AlGaInO₆Sc (R3) | WC (remark: doubtful: it includes the strain energy of another functional's geometry) | ΔH_mix relative to In₂GaAlO₆ (R-3) and Sc₂GaAlO₆ (R-3): 7.000 meV atom⁻¹